Computed values

Within SOGGA11, ScBiSe (No. 139) is found to have a Voigt–Reuss–Hill shear modulus of 26.70 GPa, an isotropic Young's modulus in the Voigt–Reuss–Hill (VRH) scheme of 70.80 GPa, a C11 of 120.5 GPa, a C12 of 78.12 GPa, a C13 of 24.29 GPa and a C33 of 123.3 GPa. Bi3SbS4Te2 (Pm) was studied in r²SCAN+D3(BJ) (remark: doubtful), where its static k value equals 119.3. Within HISS, Y$_{2}$CuAu (No. 225) (same cell size and shape as Y$_{2}$CuGa) is found to have a density of states within about 0.2 eV of the Fermi energy of 0.427 states/eV per atom and a mean Fermi velocity ⟨v$_{F}$⟩ of 5.872 10⁵ m/s. ordered Mg$_{0.5}$Zn$_{0.5}$Se (No. 115) (superlattice, 4/4 stacking) was studied in r2SCAN, where its lattice thermal conductivity (κ$_{xx}$ + κ$_{yy}$ + κ$_{zz}$)/3 at 300 K equals 11.95 W/m·K, its lattice thermal conductivity κ$_{⊥}$ (normal to c) at 300 K equals 13.21 W/m·K, its c-axis lattice thermal conductivity at 300 K equals 9.423 W/m·K and its directionally averaged lattice thermal conductivity at 300 K without isotope scattering equals 12.68 W/m·K.